At the r²SCAN level, Ti₁₂HfIn₃ (space group Imm2, #44) shows an average DOS within approximately ±0.4 eV of the Fermi level of 1.088 states/eV per atom. According to r²SCAN, GeSiC (space group Ima2) (at 4.5 GPa) has an average DOS within approximately ±0.2 eV of the Fermi level of 0.354 states/eV per atom.